Computed values

r2SCAN+rVV10 gives MoF6 adsorbed on a full inhibitor layer of pyridine (bound by pyridine → C5H4N* + ½ H2; 4.6 per nm²), less one molecule per cell, on bare molybdenum(110) (surface cell area 1.54 nm²) (remark: the inhibitors move aside, over an unknown barrier) a shortest fluorine–molybdenum distance, from the molecule to the surface of 2.06 Å, a Mo height of the precursor above the pristine layer's top heavy atom of -1.4 Å and a sum of the Bader net atomic charges over the adsorbed molecule of -2.11 e.